Relaxed structures from a DFT study of vanadium (V, which isn't a vacancy) on Ga's site in GaP (F-43m)

They can include metastable forms and reference structures, such as a clean host or a free molecule. Learned potentials proposed many of the starting structures, and made any amorphous part.

A periodic cell (Ga127P128V, net moment 2 μB), relaxed in HSE06:
256
Lattice="-10.9302 10.9302 10.9302 10.9302 -10.9302 10.9302 10.9302 10.9302 -10.9302" pbc="T T T"
Ga 10.93 8.191 -8.191
Ga 8.191 10.93 -8.191
P 6.831 6.831 -6.831
P 12.297 6.826 -6.827
P 9.563 9.563 -6.83
P 6.826 12.297 -6.826
Ga 5.465 5.465 -5.465
Ga 10.929 5.462 -5.462
Ga 8.197 8.197 -5.464
Ga 5.462 10.929 -5.462
P 6.831 4.099 -4.099
P 12.296 4.097 -4.097
P 4.099 6.832 -4.099
P 9.564 6.831 -4.098
P 6.831 9.564 -4.098
P 4.097 12.296 -4.097
Ga 5.466 2.733 -2.732
Ga 10.93 2.732 -2.731
Ga 16.394 2.733 -2.733
Ga 2.732 5.466 -2.732
Ga 8.198 5.465 -2.732
Ga 13.662 5.465 -2.732
Ga 5.465 8.198 -2.732
Ga 10.93 8.198 -2.733
Ga 2.731 10.93 -2.731
Ga 8.197 10.93 -2.733
Ga 5.465 13.662 -2.732
Ga 2.732 16.394 -2.733
P 1.376 1.376 -1.376
P 6.831 1.366 -1.366
P 12.297 1.366 -1.366
P 17.76 1.367 -1.367
P 4.104 4.104 -1.367
P 9.564 4.099 -1.366
P 15.028 4.099 -1.366
P 1.366 6.831 -1.366
P 6.833 6.833 -1.366
P 12.296 6.832 -1.366
P 4.098 9.564 -1.366
P 9.564 9.564 -1.367
P 1.365 12.297 -1.366
P 6.831 12.296 -1.366
P 4.099 15.028 -1.366
P 1.367 17.76 -1.367
V 0 0 0
Ga 5.465 0 0
Ga 10.93 0 0
Ga 16.395 0 0
Ga 2.739 2.739 0
Ga 8.197 2.733 0
Ga 13.663 2.733 0
Ga 0 5.465 0
Ga 5.468 5.468 0.001
Ga 10.93 5.465 0
Ga 2.732 8.198 0
Ga 8.198 8.199 0
Ga 0 10.93 0
Ga 5.465 10.93 0
Ga 2.732 13.663 0
Ga 0 16.395 0
P 1.376 -1.377 1.376
P 6.831 -1.366 1.366
P 12.296 -1.366 1.366
P 17.76 -1.367 1.367
P -1.376 1.376 1.376
P 4.1 1.367 1.367
P 9.564 1.366 1.366
P 15.029 1.366 1.366
P 1.367 4.1 1.367
P 6.832 4.099 1.367
P 12.296 4.099 1.366
P -1.366 6.831 1.366
P 4.099 6.832 1.367
P 9.564 6.832 1.366
P 1.366 9.564 1.366
P 6.831 9.564 1.366
P -1.366 12.297 1.366
P 4.098 12.296 1.366
P 1.366 15.029 1.366
P -1.367 17.76 1.367
Ga 5.466 -2.732 2.733
Ga 10.93 -2.732 2.732
Ga 16.394 -2.733 2.733
Ga 2.739 0 2.739
Ga 8.197 0 2.733
Ga 13.663 0 2.733
Ga 0 2.739 2.74
Ga 5.466 2.733 2.733
Ga 10.93 2.732 2.732
Ga 16.394 2.732 2.733
Ga -2.733 5.466 2.733
Ga 2.733 5.466 2.733
Ga 8.198 5.465 2.733
Ga 13.663 5.465 2.732
Ga 0 8.197 2.733
Ga 5.465 8.198 2.733
Ga 10.93 8.198 2.733
Ga -2.732 10.93 2.732
Ga 2.731 10.93 2.732
Ga 8.197 10.93 2.733
Ga 0 13.663 2.733
Ga 5.464 13.663 2.732
Ga -2.733 16.394 2.733
Ga 2.732 16.394 2.733
P 6.831 -4.099 4.099
P 12.296 -4.097 4.097
P 4.103 -1.367 4.104
P 9.564 -1.366 4.099
P 15.028 -1.367 4.099
P 1.367 1.367 4.1
P 6.832 1.367 4.099
P 12.296 1.366 4.099
P -1.367 4.104 4.104
P 4.099 4.099 4.099
P 9.564 4.097 4.097
P 15.029 4.099 4.099
P -4.099 6.831 4.099
P 1.366 6.832 4.099
P 6.831 6.831 4.099
P 12.296 6.831 4.098
P -1.366 9.564 4.099
P 4.097 9.564 4.098
P 9.564 9.564 4.099
P -4.098 12.296 4.097
P 1.366 12.296 4.099
P 6.831 12.297 4.098
P -1.367 15.028 4.099
P 4.099 15.029 4.099
Ga 5.465 -5.465 5.465
Ga 10.929 -5.462 5.462
Ga 2.732 -2.733 5.466
Ga 8.198 -2.732 5.465
Ga 13.662 -2.733 5.465
Ga 0 0 5.465
Ga 5.468 0.001 5.468
Ga 10.93 0 5.465
Ga -2.733 2.732 5.466
Ga 2.733 2.733 5.466
Ga 8.198 2.732 5.465
Ga 13.662 2.732 5.465
Ga -5.466 5.465 5.465
Ga 0.001 5.468 5.468
Ga 5.465 5.465 5.465
Ga 10.931 5.462 5.462
Ga -2.733 8.198 5.465
Ga 2.732 8.198 5.466
Ga 8.197 8.198 5.464
Ga -5.462 10.929 5.462
Ga 0 10.93 5.465
Ga 5.462 10.931 5.462
Ga -2.733 13.662 5.466
Ga 2.732 13.663 5.465
P 6.831 -6.832 6.832
P 12.297 -6.827 6.827
P 4.099 -4.099 6.832
P 9.563 -4.098 6.831
P 1.366 -1.366 6.832
P 6.833 -1.367 6.833
P 12.296 -1.366 6.832
P -1.366 1.366 6.831
P 4.099 1.366 6.832
P 9.564 1.366 6.832
P -4.099 4.099 6.832
P 1.366 4.099 6.832
P 6.831 4.098 6.831
P 12.296 4.098 6.831
P -6.832 6.831 6.832
P -1.367 6.833 6.833
P 4.098 6.831 6.831
P 9.563 6.826 6.827
P -4.099 9.564 6.831
P 1.366 9.564 6.832
P 6.826 9.563 6.827
P -6.827 12.297 6.827
P -1.366 12.296 6.832
P 4.098 12.297 6.831
Ga 10.93 -8.191 8.191
Ga 8.197 -5.464 8.198
Ga 5.465 -2.732 8.198
Ga 10.93 -2.733 8.198
Ga 2.732 0 8.198
Ga 8.198 0 8.199
Ga 0 2.733 8.198
Ga 5.465 2.732 8.198
Ga 10.93 2.733 8.198
Ga -2.733 5.465 8.198
Ga 2.732 5.465 8.198
Ga 8.197 5.464 8.198
Ga -5.465 8.197 8.198
Ga 0 8.199 8.199
Ga 5.464 8.197 8.198
Ga 10.93 8.19 8.191
Ga -8.191 10.93 8.191
Ga -2.733 10.93 8.198
Ga 2.732 10.93 8.198
Ga 8.19 10.93 8.191
P 9.563 -6.83 9.563
P 6.831 -4.098 9.564
P 4.098 -1.366 9.564
P 9.564 -1.367 9.564
P 1.365 1.366 9.564
P 6.831 1.366 9.564
P -1.366 4.099 9.564
P 4.097 4.097 9.564
P 9.564 4.098 9.564
P -4.099 6.831 9.564
P 1.366 6.831 9.564
P 6.826 6.826 9.564
P -6.83 9.563 9.563
P -1.367 9.564 9.565
P 4.098 9.564 9.564
P 9.553 9.553 9.554
Ga 8.191 -8.191 10.93
Ga 5.462 -5.462 10.929
Ga 2.731 -2.732 10.93
Ga 8.197 -2.733 10.93
Ga 0 0 10.93
Ga 5.465 0 10.93
Ga -2.732 2.732 10.93
Ga 2.731 2.731 10.93
Ga 8.197 2.732 10.93
Ga -5.463 5.462 10.929
Ga 0 5.465 10.93
Ga 5.462 5.462 10.932
Ga -8.191 8.191 10.93
Ga -2.733 8.198 10.93
Ga 2.732 8.197 10.93
Ga 8.19 8.19 10.931
P 6.827 -6.827 12.297
P 4.097 -4.098 12.297
P 1.366 -1.366 12.297
P 6.831 -1.367 12.296
P -1.366 1.366 12.297
P 4.098 1.366 12.296
P -4.098 4.097 12.297
P 1.366 4.099 12.297
P 6.83 4.098 12.297
P -6.827 6.826 12.297
P -1.367 6.832 12.296
P 4.098 6.831 12.297
Ga 5.465 -2.733 13.662
Ga 2.732 0 13.663
Ga 0 2.733 13.663
Ga 5.464 2.732 13.663
Ga -2.733 5.465 13.663
Ga 2.732 5.465 13.663
P 4.099 -1.367 15.028
P 1.366 1.366 15.029
P -1.367 4.099 15.028
P 4.099 4.099 15.029
Ga 2.732 -2.733 16.395
Ga 0 0 16.395
Ga -2.733 2.733 16.395
Ga 2.732 2.732 16.395
P 1.367 -1.367 17.76
P -1.367 1.367 17.76

A periodic cell (Ga127P128V, charge -1, net moment 3 μB), relaxed in HSE06:
256
Lattice="-10.9302 10.9302 10.9302 10.9302 -10.9302 10.9302 10.9302 10.9302 -10.9302" pbc="T T T"
P 12.265 9.551 -9.551
P 9.548 12.265 -9.548
Ga 10.945 8.193 -8.193
Ga 8.19 10.944 -8.191
P 6.833 6.833 -6.833
P 12.295 6.815 -6.815
P 9.56 9.56 -6.833
P 6.814 12.296 -6.814
Ga 5.469 5.469 -5.469
Ga 10.934 5.457 -5.457
Ga 8.202 8.202 -5.468
Ga 13.664 8.193 -5.467
Ga 5.456 10.935 -5.456
Ga 10.928 10.928 -5.477
Ga 8.193 13.664 -5.467
P 6.838 4.103 -4.103
P 12.298 4.091 -4.091
P 4.103 6.838 -4.103
P 9.566 6.831 -4.099
P 6.831 9.566 -4.099
P 4.09 12.298 -4.09
Ga 5.469 2.738 -2.738
Ga 10.931 2.728 -2.728
Ga 16.405 2.724 -2.724
Ga 2.738 5.469 -2.738
Ga 8.202 5.468 -2.734
Ga 13.666 5.462 -2.73
Ga 5.468 8.202 -2.734
Ga 10.933 8.199 -2.736
Ga 2.728 10.931 -2.728
Ga 8.198 10.933 -2.736
Ga 5.462 13.666 -2.73
Ga 2.724 16.405 -2.724
P 1.482 1.479 -1.48
P 6.829 1.367 -1.367
P 12.298 1.364 -1.364
P 17.771 1.363 -1.363
P 4.132 4.132 -1.371
P 9.564 4.098 -1.365
P 15.031 4.097 -1.365
P 1.367 6.829 -1.367
P 6.845 6.845 -1.368
P 12.297 6.831 -1.366
P 4.098 9.564 -1.365
P 9.568 9.569 -1.368
P 1.364 12.299 -1.364
P 6.831 12.297 -1.366
P 4.096 15.032 -1.365
P 1.363 17.772 -1.363
V 0.085 0.088 -0.087
Ga 5.454 0.002 -0.002
Ga 10.929 0.001 -0.001
Ga 16.407 -0.002 0.002
Ga 8.194 2.733 0
Ga 13.666 2.732 0.002
Ga 19.141 2.713 0.033
Ga 2.764 2.764 -0.016
Ga 0.002 5.454 -0.002
Ga 5.484 5.484 -0.002
Ga 10.93 5.466 0.001
Ga 2.733 8.194 0
Ga 8.206 8.206 0.001
Ga 0.001 10.93 -0.001
Ga 5.465 10.931 0.001
Ga 2.731 13.667 0.002
Ga -0.002 16.407 0.002
Ga 2.713 19.142 0.033
P 6.826 -1.365 1.365
P 12.298 -1.362 1.362
P 17.763 -1.37 1.37
P 4.089 1.364 1.366
P 9.562 1.366 1.366
P 15.032 1.366 1.367
P 1.363 4.088 1.366
P 6.83 4.099 1.367
P 12.297 4.099 1.367
P -1.366 6.826 1.365
P 4.099 6.83 1.367
P 9.565 6.832 1.368
P 1.365 9.562 1.366
P 6.832 9.565 1.368
P -1.362 12.299 1.362
P 4.098 12.297 1.367
P 1.366 15.033 1.366
P -1.37 17.764 1.37
Ga 5.461 -2.734 2.735
Ga 10.929 -2.724 2.724
Ga 16.398 -2.728 2.728
Ga 2.713 -0.033 2.719
Ga 8.193 -0.001 2.731
Ga 13.666 0.003 2.732
Ga -0.033 2.713 2.719
Ga 5.456 2.725 2.727
Ga 10.929 2.731 2.732
Ga 16.397 2.734 2.737
Ga -2.735 5.461 2.735
Ga 2.725 5.456 2.727
Ga 8.196 5.464 2.733
Ga 13.661 5.467 2.735
Ga -0.001 8.193 2.731
Ga 5.463 8.197 2.733
Ga 10.929 8.199 2.737
Ga -2.724 10.93 2.724
Ga 2.731 10.929 2.731
Ga 8.199 10.929 2.737
Ga 0.003 13.666 2.732
Ga 5.467 13.661 2.735
Ga -2.728 16.399 2.728
Ga 2.734 16.398 2.737
P 6.832 -4.1 4.1
P 12.298 -4.085 4.085
P 4.102 -1.366 4.103
P 9.562 -1.365 4.098
P 15.029 -1.364 4.099
P 1.363 1.363 4.089
P 6.829 1.366 4.098
P 12.296 1.367 4.099
P -1.366 4.102 4.104
P 4.095 4.096 4.097
P 9.564 4.097 4.098
P 15.026 4.101 4.101
P -4.1 6.832 4.1
P 1.366 6.829 4.098
P 6.83 6.83 4.098
P 12.296 6.832 4.101
P -1.365 9.562 4.098
P 4.096 9.564 4.097
P 9.565 9.565 4.104
P -4.085 12.298 4.085
P 1.367 12.297 4.099
P 6.832 12.296 4.101
P -1.364 15.029 4.099
P 4.101 15.027 4.101
Ga 10.932 -5.446 5.446
Ga -5.446 10.933 5.446
Ga 5.468 -5.469 5.469
Ga 8.197 -2.734 5.467
Ga 13.664 -2.728 5.462
Ga 5.465 -0.003 5.466
Ga 10.929 0 5.465
Ga 2.724 2.724 5.455
Ga 8.195 2.731 5.463
Ga 13.66 2.736 5.468
Ga -5.469 5.469 5.469
Ga -0.003 5.465 5.466
Ga 5.461 5.461 5.462
Ga 10.927 5.465 5.466
Ga -2.734 8.197 5.467
Ga 2.731 8.195 5.463
Ga 8.196 8.196 5.469
Ga 0 10.929 5.465
Ga 5.464 10.927 5.466
Ga -2.728 13.664 5.462
Ga 2.735 13.66 5.468
P 6.833 -6.835 6.835
P 12.301 -6.799 6.799
P 4.101 -4.101 6.834
P 9.563 -4.1 6.831
P 1.366 -1.366 6.828
P 6.833 -1.366 6.834
P 12.295 -1.366 6.832
P -1.367 1.366 6.828
P 4.097 1.365 6.829
P 9.563 1.367 6.832
P -4.101 4.101 6.834
P 1.365 4.097 6.829
P 6.829 4.097 6.829
P 12.295 4.102 6.834
P -6.835 6.834 6.835
P -1.366 6.833 6.834
P 4.096 6.829 6.829
P 9.564 6.827 6.828
P -4.1 9.563 6.831
P 1.366 9.563 6.832
P 6.826 9.564 6.828
P -6.798 12.301 6.798
P -1.366 12.295 6.832
P 4.101 12.296 6.833
P 9.564 12.294 6.841
Ga 10.946 -8.167 8.167
Ga 8.204 -5.474 8.205
Ga 5.467 -2.735 8.199
Ga 10.93 -2.736 8.198
Ga 2.731 -0.002 8.194
Ga 8.199 -0.001 8.199
Ga -0.002 2.732 8.194
Ga 5.462 2.73 8.195
Ga 10.928 2.736 8.199
Ga -2.735 5.467 8.199
Ga 2.73 5.462 8.195
Ga 8.193 5.467 8.196
Ga -5.474 8.204 8.205
Ga -0.001 8.199 8.199
Ga 5.467 8.193 8.196
Ga 10.897 8.212 8.217
Ga -8.165 10.946 8.166
Ga -2.736 10.931 8.197
Ga 2.736 10.928 8.199
Ga 8.211 10.897 8.217
P 9.564 -6.842 9.567
P 6.832 -4.101 9.564
P 4.098 -1.367 9.564
P 9.564 -1.368 9.565
P 1.364 1.364 9.562
P 6.831 1.366 9.563
P -1.367 4.099 9.564
P 4.09 4.091 9.562
P 9.564 4.103 9.564
P -4.101 6.832 9.564
P 1.366 6.831 9.563
P 6.814 6.815 9.565
P 9.549 9.55 9.595
P -6.841 9.564 9.567
P -1.368 9.565 9.565
P 4.102 9.564 9.564
Ga 5.464 -5.466 10.934
Ga 2.731 -2.731 10.931
Ga 8.199 -2.737 10.931
Ga 0.001 0.001 10.931
Ga 5.465 -0.001 10.93
Ga -2.732 2.731 10.931
Ga 2.728 2.728 10.93
Ga 8.198 2.736 10.927
Ga -5.466 5.465 10.934
Ga -0.001 5.465 10.93
Ga 5.456 5.456 10.926
Ga -2.737 8.199 10.931
Ga 2.735 8.199 10.928
Ga 8.191 8.192 10.916
P 6.826 -6.828 12.297
P 4.096 -4.097 12.296
P 1.365 -1.366 12.298
P 6.832 -1.368 12.296
P -1.366 1.366 12.298
P 4.098 1.365 12.296
P -4.098 4.097 12.296
P 1.365 4.098 12.296
P 6.831 4.099 12.294
P -6.828 6.827 12.296
P -1.368 6.832 12.296
P 4.098 6.831 12.294
Ga 5.463 -2.733 13.664
Ga 2.733 0 13.666
Ga 0 2.733 13.666
Ga 5.468 2.734 13.658
Ga -2.733 5.463 13.664
Ga 2.733 5.468 13.658
P 4.099 -1.367 15.03
P 1.367 1.367 15.031
P -1.368 4.099 15.03
P 4.103 4.103 15.022
Ga 2.725 -2.727 16.404
Ga 0.002 0.002 16.406
Ga -2.727 2.725 16.404
Ga 2.738 2.738 16.391
P 1.364 -1.366 17.772

A periodic cell (Ga127P128V, net moment 2 μB), relaxed in DD-r2SCAN (10.7% exact exchange):
256
Lattice="-10.8878 10.8878 10.8878 10.8878 -10.8878 10.8878 10.8878 10.8878 -10.8878" pbc="T T T"
Ga 10.887 8.159 -8.158
Ga 8.158 10.888 -8.158
P 6.804 6.805 -6.805
P 12.249 6.799 -6.799
P 9.525 9.526 -6.803
P 6.799 12.249 -6.799
Ga 5.444 5.444 -5.444
Ga 10.886 5.441 -5.44
Ga 8.165 8.166 -5.443
Ga 5.44 10.886 -5.44
P 6.805 4.083 -4.083
P 12.248 4.081 -4.081
P 4.082 6.805 -4.083
P 9.526 6.804 -4.082
P 6.804 9.526 -4.082
P 4.081 12.249 -4.081
Ga 5.444 2.722 -2.722
Ga 10.887 2.721 -2.721
Ga 16.33 2.722 -2.722
Ga 2.721 5.445 -2.722
Ga 8.165 5.444 -2.721
Ga 13.609 5.444 -2.722
Ga 5.443 8.166 -2.721
Ga 10.887 8.166 -2.722
Ga 2.72 10.888 -2.721
Ga 8.165 10.888 -2.722
Ga 5.444 13.609 -2.722
Ga 2.722 16.331 -2.722
P 1.371 1.372 -1.372
P 6.804 1.361 -1.361
P 12.248 1.361 -1.36
P 17.691 1.362 -1.362
P 4.088 4.088 -1.361
P 9.526 4.083 -1.36
P 14.969 4.084 -1.361
P 1.36 6.805 -1.361
P 6.806 6.806 -1.361
P 12.248 6.805 -1.361
P 4.082 9.527 -1.36
P 9.527 9.527 -1.361
P 1.36 12.249 -1.361
P 6.805 12.248 -1.361
P 4.083 14.97 -1.361
P 1.361 17.691 -1.362
V -0.001 0 0.001
Ga 5.443 0 0
Ga 10.887 0 0
Ga 16.331 0 0
Ga 2.728 2.729 0
Ga 8.165 2.722 0
Ga 13.609 2.722 0
Ga -0.001 5.444 0
Ga 5.447 5.447 0.002
Ga 10.887 5.444 0
Ga 2.721 8.166 0
Ga 8.166 8.167 0.001
Ga -0.001 10.888 0
Ga 5.443 10.888 0
Ga 2.721 13.61 0
Ga -0.001 16.332 0
P 1.372 -1.372 1.373
P 6.804 -1.361 1.361
P 12.249 -1.361 1.361
P 17.691 -1.362 1.362
P -1.373 1.372 1.373
P 4.084 1.362 1.362
P 9.526 1.36 1.361
P 14.97 1.361 1.361
P 1.361 4.084 1.362
P 6.805 4.083 1.362
P 12.248 4.083 1.361
P -1.362 6.805 1.361
P 4.083 6.806 1.362
P 9.527 6.805 1.361
P 1.36 9.527 1.361
P 6.805 9.527 1.361
P -1.361 12.249 1.361
P 4.082 12.249 1.361
P 1.36 14.971 1.361
P -1.362 17.692 1.362
Ga 5.444 -2.722 2.722
Ga 10.887 -2.721 2.721
Ga 16.33 -2.722 2.722
Ga 2.729 0 2.73
Ga 8.165 0 2.722
Ga 13.609 0 2.722
Ga -0.001 2.729 2.73
Ga 5.444 2.722 2.723
Ga 10.887 2.721 2.721
Ga 16.33 2.722 2.722
Ga -2.723 5.445 2.722
Ga 2.722 5.445 2.723
Ga 8.166 5.444 2.722
Ga 13.609 5.444 2.722
Ga -0.001 8.166 2.722
Ga 5.443 8.166 2.722
Ga 10.887 8.166 2.722
Ga -2.721 10.888 2.721
Ga 2.72 10.888 2.721
Ga 8.165 10.888 2.722
Ga -0.001 13.61 2.722
Ga 5.443 13.61 2.722
Ga -2.723 16.331 2.722
Ga 2.721 16.331 2.722
P 6.805 -4.083 4.083
P 12.248 -4.081 4.081
P 4.088 -1.362 4.089
P 9.526 -1.361 4.083
P 14.969 -1.362 4.084
P 1.361 1.362 4.085
P 6.805 1.361 4.084
P 12.248 1.361 4.083
P -1.362 4.088 4.089
P 4.082 4.083 4.083
P 9.526 4.081 4.081
P 14.97 4.083 4.083
P -4.084 6.805 4.083
P 1.361 6.806 4.084
P 6.804 6.805 4.083
P 12.249 6.804 4.082
P -1.361 9.527 4.083
P 4.081 9.527 4.081
P 9.526 9.527 4.083
P -4.082 12.249 4.081
P 1.36 12.249 4.083
P 6.804 12.249 4.082
P -1.362 14.97 4.084
P 4.083 14.97 4.083
Ga 5.444 -5.444 5.444
Ga 10.886 -5.441 5.441
Ga 2.721 -2.722 5.445
Ga 8.166 -2.721 5.444
Ga 13.609 -2.722 5.444
Ga -0.001 0 5.444
Ga 5.447 0.001 5.447
Ga 10.887 0 5.444
Ga -2.723 2.722 5.445
Ga 2.722 2.722 5.445
Ga 8.166 2.722 5.444
Ga 13.609 2.721 5.444
Ga -5.445 5.444 5.444
Ga 0.001 5.447 5.448
Ga 5.443 5.444 5.444
Ga 10.889 5.44 5.441
Ga -2.722 8.166 5.444
Ga 2.721 8.166 5.444
Ga 8.165 8.166 5.443
Ga -5.441 10.887 5.441
Ga -0.001 10.888 5.444
Ga 5.44 10.889 5.441
Ga -2.722 13.609 5.444
Ga 2.721 13.61 5.444
P 6.804 -6.805 6.805
P 12.249 -6.799 6.8
P 4.083 -4.083 6.805
P 9.526 -4.082 6.804
P 1.36 -1.361 6.805
P 6.806 -1.361 6.807
P 12.248 -1.361 6.805
P -1.361 1.361 6.805
P 4.083 1.361 6.806
P 9.527 1.361 6.805
P -4.084 4.083 6.806
P 1.361 4.083 6.806
P 6.804 4.083 6.805
P 12.249 4.082 6.804
P -6.805 6.805 6.805
P -1.361 6.807 6.807
P 4.082 6.805 6.805
P 9.526 6.8 6.8
P -4.083 9.526 6.804
P 1.36 9.527 6.805
P 6.799 9.526 6.8
P -6.8 12.249 6.8
P -1.362 12.249 6.805
P 4.082 12.249 6.805
Ga 10.887 -8.158 8.159
Ga 8.165 -5.443 8.166
Ga 5.443 -2.721 8.166
Ga 10.887 -2.722 8.166
Ga 2.722 0 8.166
Ga 8.167 0 8.167
Ga 0 2.722 8.166
Ga 5.444 2.722 8.167
Ga 10.887 2.722 8.166
Ga -2.722 5.444 8.166
Ga 2.721 5.444 8.167
Ga 8.165 5.443 8.166
Ga -5.443 8.166 8.166
Ga 0 8.167 8.167
Ga 5.442 8.166 8.166
Ga 10.887 8.159 8.159
Ga -8.159 10.888 8.159
Ga -2.723 10.888 8.166
Ga 2.722 10.888 8.166
Ga 8.158 10.888 8.159
P 9.525 -6.803 9.526
P 6.804 -4.082 9.527
P 4.082 -1.361 9.527
P 9.527 -1.361 9.527
P 1.36 1.36 9.527
P 6.805 1.361 9.527
P -1.361 4.082 9.527
P 4.081 4.081 9.527
P 9.527 4.083 9.527
P -4.082 6.804 9.527
P 1.361 6.805 9.527
P 6.799 6.8 9.527
P -6.804 9.526 9.526
P -1.362 9.527 9.527
P 4.082 9.527 9.527
P 9.515 9.516 9.516
Ga 8.158 -8.158 10.888
Ga 5.44 -5.44 10.887
Ga 2.72 -2.721 10.888
Ga 8.165 -2.722 10.888
Ga -0.001 0 10.888
Ga 5.444 0 10.888
Ga -2.721 2.721 10.888
Ga 2.721 2.721 10.888
Ga 8.165 2.722 10.888
Ga -5.441 5.44 10.887
Ga 0 5.444 10.888
Ga 5.44 5.441 10.889
Ga -8.159 8.158 10.888
Ga -2.723 8.166 10.888
Ga 2.722 8.166 10.888
Ga 8.158 8.159 10.888
P 6.799 -6.799 12.25
P 4.081 -4.081 12.249
P 1.36 -1.361 12.25
P 6.805 -1.361 12.249
P -1.361 1.36 12.25
P 4.082 1.361 12.249
P -4.082 4.081 12.249
P 1.36 4.083 12.249
P 6.804 4.082 12.249
P -6.8 6.799 12.249
P -1.361 6.805 12.249
P 4.082 6.804 12.249
Ga 5.444 -2.722 13.61
Ga 2.722 0 13.61
Ga -0.001 2.722 13.61
Ga 5.443 2.722 13.61
Ga -2.722 5.444 13.609
Ga 2.721 5.444 13.61
P 4.083 -1.361 14.97
P 1.36 1.361 14.971
P -1.362 4.083 14.97
P 4.083 4.083 14.971
Ga 2.722 -2.722 16.331
Ga -0.001 0 16.332
Ga -2.723 2.722 16.331
Ga 2.721 2.722 16.331
P 1.361 -1.362 17.692
P -1.362 1.362 17.692
